Computed values

1. Al5GeP4 [I-4]: GGA-PBEsol bulk modulus 78 GPa
2. B5O3N3 [P-62m]: r2SCAN meta-GGA electronic permittivity by r2SCAN 3.17
3. La2Tm3Ru2 [I4/mmm]: r2SCAN meta-GGA (remark: 4f moments left out) net magnetic moment 0.00 μB per atom
4. Ca3Al2Ge3O12 garnet, point defect Mg_i: the study of a defect (r²SCAN, against HSE06's band edges) defect's formation energy in mid-gap, under the growth that favours it 3.05 eV, interstitial's formation energy in mid-gap, from its element 0.22 eV
5. KBaFeS4 [Pnma]: r²SCAN+rVV10 shear modulus 14 GPa, Young's modulus 37 GPa
6. Sc16AuGe11 [P-4]: r2SCAN meta-GGA density 5.04 g/cm³, energy above competing phases 31 meV/atom, cohesive energy 4.84 eV/atom, states at Fermi level 0.37 per eV per atom
7. ScOs3Be2Al6(10-10) surface [P6/mmm]: r2SCAN meta-GGA surface energy 1.99 J/m²
8. alpha-lead orthovanadate [C2]: r2SCAN meta-GGA formation energy -2.08 eV per atom [observed: Pb3V2O8 (P21/c): formation enthalpy = -2374 kJ/mol (298 K)]
9. Y18MnMo5O36 [P-3]: r²SCAN+U (remark: the magnetic order is undecided) magnetisation 0.04 T, lead of parallel spins over the best other order 0.0 meV per magnetic atom
10. Bi2MgO6 [P42/mnm]: r2SCAN meta-GGA net magnetic moment 0.00 μB per atom
11. orthorhombic lanthanum cuprate: r²SCAN+U+rVV10 shear modulus 69 GPa, Young's modulus 177 GPa [observed: shear modulus = 62.92 GPa (ceramic, corrected to zero porosity), Young's modulus = 152 GPa (ceramic, corrected to zero porosity)]
12. CsKSc8Ti2B16O4 [P2/m]: r²SCAN+rVV10 formation energy -1.42 eV per atom